[DFT-PBEsol] RuAl (ruthenium aluminide) in No. 221, [1-11]-oriented step edge on the (110) face, unreconstructed, one layer high, from the vicinal (4 3 -1) surface with terraces 8.5 Å wide, for the Ru atom with 8 neighbours within 3.09 Å: outward displacement from the bulk position normal to the vicinal surface = -0.19 angstrom, mean signed deviation of bond lengths from their bulk values = -2.7 %, occupied d-band center relative to the Fermi level = -1.86 eV